Computed values

Within PBE, the (11-20) surface plane of WC-type WN (t_film = 14.3 Å) is found to have a work function of 4.5 eV. In experiments on WN (phase not stated), the work function is 5 eV.

Within PBEsol, the (110) surface plane of fluorite-type NiSi2 (t_film = 3.8 Å) is found to have a work function of 4.6 eV. In the lab, NiSi2 (Fm-3m) shows a work function of 5.03 eV.

Within PBE, the (110) surface plane of rock-salt TiN (Fm-3m, cubic) (t_film = 7.5 Å) is found to have a work function of 3.1 eV. Experimentally, TiN (Fm-3m) has a work function of 4.6 eV.

Within PBE, the (11-20) surface plane of Zr2Hf2N3 (R3m, rhombohedral) (t_film = 6.4 Å) is found to have a work function of 3.4 eV.

The (100) surface plane of NiPdGe2 (Pmn2_1, orthorhombic) (t_film = 7.1 Å) was studied in PBE, where its work function equals 4.5 eV.

Within RPBE, the (0001) surface plane of C40 VSi2 (P6_222, hexagonal) (t_film = 8.5 Å) is found to have a work function of 3.9 eV. Experimentally, VSi2 (P6222) has a work function of 3.2 eV (298 K).

The (100) surface of SnBi (I-4m2) (18.6 Å film) was studied in PBEsol (remark: doubtful), where its work function equals 3.9 eV.

Within PBE, a (110) slab of Pd2Hf (thickness ~10 Å, Au replacing the outermost Pd atoms) is found to have a work function of 4.5 eV.

A (100) slab of RhGe (~9 Å thick) was studied in PBE, where its work function equals 4.6 eV.

Within PBE, the point defect Te_As in a sheet of Fe2AsI (11.1% Te-doped) (remark: doubtful) is found to have a work function of 5.1 eV.

The (111) surface plane of Pt3V (Pm-3m, cubic) (t_film = 6.8 Å) was studied in PBE, where its work function equals 5.2 eV.

Within PBEsol, the (110) surface plane of GaLi2PTe (P4/mmm, tetragonal) (t_film = 10.2 Å) is found to have a work function of 4.6 eV.

Within LDA, a (11-20) slab of Al2Mg (parent-cubic {110} orientation, thickness of about 7 Å, with replacement of the outermost aluminum by indium) is found to have a work function of 3.9 eV.

The (11-20) surface plane of NiPtCo (P3m1, trigonal) (t_film = 3.9 Å) was studied in PBEsol, where its work function equals 4.9 eV.

The (110) surface plane of GaAuLi2 (F-43m, cubic) (t_film = 8.7 Å) was studied in r2SCAN, where its work function equals 3.9 eV.

The (100) surface plane of Sn2Cu2AuPd (I4mm, tetragonal) (t_film = 6.0 Å) was studied in PBE, where its work function equals 4.5 eV.

Within PBEsol, the (100) surface of Nb2AlN3 (C2/m) (14.0 Å film) is found to have a work function of 3.7 eV.

Within HSE06, a (11-20) slab of Y2C (thickness ~7 Å, Sc replacing the outermost Y atoms) (remark: doubtful: this k-mesh is coarse for a metal) is found to have a work function of 2.8 eV.

The (001) surface plane of Zr2HfN3 (I4/mmm, tetragonal) (t_film = 13.6 Å) was studied in PBE, where its work function equals 2.1 eV.

Within LDA, a sheet of HfSnS2Se2 (Pm) (3 layers) (remark: doubtful) is found to have a work function of 6.1 eV.

Within optB86b-vdW, the (010) surface plane of alpha-Ga (t_film = 15.5 Å) is found to have a work function of 4.7 eV. As measured, Ga (Cmce) has a work function of 4.12 eV (photoelectric).

Within PBEsol, the (010) surface of HfZrNbN3 (Imm2) (8.9 Å film) is found to have a work function of 2.6 eV.

A nanosheet of TaHfS2Te2 (P2/m, monoclinic) (N = 3 layers) was studied in LDA, where its work function equals 4.9 eV.

Within PBEsol+D3(BJ), a nanosheet of InSbSeTe2 (R3m, rhombohedral) (N = 2 layers) (remark: doubtful) is found to have a work function of 4.4 eV.